Simulation summary

CuNb4Te8 (F-43m, cubic) (at the lattice parameters of V4CuTe8) was studied in DFT (r2SCAN), where its theoretical band gap equals 0.00 eV.